First-principles data

Ba₈O₄₈Ta₁₄TcW (#149) by r²SCAN, with HSE06's ε∞ → total (electronic + ionic) dielectric constant 15.4
C₇Ta₁₂ (#157) by r2SCAN → volume per atom 13.3 A^3/atom
Cu6Mg4TaAsO12 (C2/m) by HSE06 → calculated energy band gap 2.73 eV
Bi₂MgTe₄ (#166), (0001) surface plane by r²SCAN+rVV10 → VBM depth below vacuum 5.42 eV
BiMo₄Nb₇O₃₂ (#1), (101) surface plane by r2SCAN (remark: may be polar) → surface energy γ 0.71 J/m^2
AgBa₂O₈P₂ (#12) by r2SCAN → formation energy from the elements -2.59 eV/atom
In₂N₇Ti₆ (#164), neutral In-site vacancy (V_In) by r2SCAN → change in net magnetic moment per vacancy 0.00 Bohr magnetons
ScSe (R3m), (01-12) surface by RPBE → E_ad of N using RPBE -1.31 eV
Al₅Cu₂Ni₂Pt (#166) by r2SCAN → bulk modulus 162 GPa
IrSbTe (#198) by HSE06 → calculated minimum vertical gap between the valence and conduction bands 1.61 eV, calculated E_g (with SOC) 1.19 eV
AlBa₄CuPt₃Si₃ (#146) by r2SCAN → crystallographic density D_x 7.18 g cm⁻³, decomposition energy ΔE_d (compound minus competing phases) 8 meV/atom, cohesive energy per atom 4.76 eV/atom, N(E_F) 0.22 per eV per atom
CsSc₂Te₂Zr (#123) by PBEsol → shear modulus μ 29 GPa, Young's modulus E 73 GPa
Ba₄LiN₈Ta₃ (#14) by r2SCAN → volume per atom 18.1 A^3/atom
CuLiNiSn (#216) by RPBE (remark: relaxed again to a volume 8% larger than its try's) → E_ad of H using RPBE -0.39 eV
BaTaO3 (Pm-3m), (100) surface by r2SCAN (remark: on (100), with the saddle 0.21 eV below the gas) → activation barrier E_a for dissociative adsorption of H₂(g) calculated with the r2SCAN functional 0 eV
N₃TiZr₂ (#71), interstitial He atom (Heᵢ) by r2SCAN (remark: in a cell of 12 atoms) → binding energy of an extra helium atom to the host lattice -3.78 eV, volume occupied by a single inserted He atom 7.5 Å3